DFT results

| Crystal | Symmetry | System | Method | Remark | Result | expt. |
|---|---|---|---|---|---|---|
| monoclinic Br2 Cs1 F1 Sn1 | #11 | - | PET-MAD-S 1.6 (machine-learned potential) | without LO-TO splitting | highest-frequency Γ mode without LO–TO splitting 436 1/cm | - |
| 1T-TaS2 | P-3m1 | - | r2SCAN | - | average DOS within approximately ±0.4 eV of the Fermi level 0.477 states/eV per atom | - |
| monoclinic S3 Se4 Te1 Ti2 Zr2 | #6 | - | HSE06+D3(BJ) | - | calculated band gap E_g 0.00 eV | - |
| tetragonal Ga1 Mo1 O4 | #109 | neutral hydrogen in an interstitial position (H(i)), 36-site supercell, all Δμ = 0 relative to the elemental phases | PBEsol | - | E_form -0.22 eV | - |
| WMoS2Te2 | - | neutral S vacancy (next to 2 Mo and 1 W) in a sheet, 36-atom cell | PBEsol | doubtful | E_vac − E_VBM 4.24 eV | - |
| orthorhombic Al1 Se2 Y3 | #71 | (001) face, 19.0 Å thick film | HSE12s | doubtful | work function φ 2.69 eV | - |
| GaNbO4 | I41md | (110) surface, 9.3 Å film | HSEsol | - | calculated band gap E_g 4.09 eV | - |
| zinc-blende InAs | F-43m | - | r2SCAN0 | - | calculated maximum bandgap in the neighbourhood of the Fermi energy 1.591 eV; calculated occupied-unoccupied gap 1.591 eV | band gap 0.36 eV (zinc blende) |
| cubic O6 Ra2 Sc1 W1 | #225 | neutral radium vacancy defect (VRa), 40-site supercell, all Δμ = 0 relative to the elemental phases | PBEsol | - | E_form 2.95 eV | - |
| rhombohedral Au1 Cu1 Mg4 Rh2 | #166 | neutral rhodium-on-copper antisite (RhCu), 32-site supercell, all Δμ = 0 relative to the elemental phases | PET-OMat-S (machine-learned potential) | - | E_form -0.96 eV | - |
| rhombohedral Al2 Cu3 Ni3 | #160 | neutral aluminum vacancy defect (VAl) (8-fold site), 32-site supercell, all Δμ = 0 relative to the elemental phases | r2SCAN+rVV10 | - | E_form 2.44 eV | - |
| trigonal N4 Nb2 Ta1 V1 | #156 | (11-20) face, 7.2 Å thick film | PBEsol | - | mean nearest-neighbour (NN) spacing 2.071 Å; film thickness t from the outermost nuclear positions 5.723 Å; smallest interatomic separation 1.908 Å | - |
| NaHF2 | Pnnm | Mg substituting for Na, 1 in 8 | AM05 | doubtful: it includes the strain energy of another functional's geometry | substitution energy 1.90 eV | - |
| trigonal Bi2 O6 Pb1 | #162 | - | r2SCAN | - | C44 37.32 GPa; ν_H 0.315; longitudinal sound velocity v_l (polycrystalline) 4.049 km/s; polycrystalline transverse sound velocity 2.105 km/s; Debye characteristic temperature from elastic data 277.9 K | - |
| rhombohedral ordered Ba0.5Sr0.5F | #166 | (11-20) face, 6.6 Å thick film | r2SCAN-L | - | work function φ 2.11 eV | - |
| V3B2 | P4/mbm | Ir substituting for V (12-fold site), 1 in 18 | TASK | - | average DOS within approximately ±0.4 eV of the Fermi level 0.385 states/eV per atom | - |
| In2SbSe | C2/m | - | PBEsol | - | average DOS within approximately ±0.4 eV of the Fermi level 0.325 states/eV per atom; modulus of rigidity (Hill average) 28.17 GPa; Young's modulus (Voigt–Reuss–Hill average) 72.98 GPa; ν_H 0.295; longitudinal sound velocity v_l (polycrystalline) 3.745 km/s; polycrystalline transverse sound velocity 2.019 km/s | - |
| tetragonal Al1 Au1 | #129 | (001) face, 21.0 Å thick film | r2SCAN | - | average DOS within approximately ±0.2 eV of the Fermi level 0.241 states/eV per atom | - |
| orthorhombic Cr2 Mn1 O8 W1 | #65 | - | PET-OMat-S (machine-learned potential) | not the ground state; without LO-TO splitting | highest-frequency Γ mode without LO–TO splitting 810 1/cm | - |
| MnCu2Al Heusler alloy | - | (110) face, 6.2 Å thick film | LDA | - | average DOS within approximately ±0.2 eV of the Fermi level 0.502 states/eV per atom; largest on-site spin moment 4.025 Bohr magnetons | - |
| tetragonal ordered CdS0.5Se0.5 | #122 | (110) face, 8.4 Å thick film | HSE06 | - | calculated band gap E_g 2.41 eV | - |
| monoclinic La3 Pt8 Y1 | #8 | nickel at the platinum position (NiPt) (site 1 of 4), substitution level 1/24 | r2SCAN+rVV10 | - | substitution energy 0.93 eV | - |
| monoclinic Cu3 La2 O6 Y1 | #12 | (110) face, 3.6 Å thick film | LDA | - | E_vac − E_VBM 4.45 eV | - |
| LaScAl4 | F-43m | Zr substituting for Sc, 1 in 4 | r2SCAN | - | lattice parameter a 7.865 Å; ⟨d⟩ from the doped site to its 16 NNs 3.284 Å; relative change in volume per atom -0.413 % | - |